At the r2SCAN+rVV10 level, AlV2Se4 in P21/m shows an energy relative to competing phases of 29 meV/atom and a DOS at E_F of 0.28 per eV per atom.